ordered Ta₀.₇₅Nb₀.₂₅N (space group Pmm2) by SCAN → theoretical band gap 0.0 eV
Cr1 Mo1 N2 (space group Pmm2) by LAK → theoretical band gap 0.0 eV
ZrMoO5 (space group I4mm), at 8 GPa by HSE06@PBE → theoretical band gap 2.8 eV
tungsten(IV) oxide, atomically thin sheet by PBE0@PBE → theoretical band gap 2.8 eV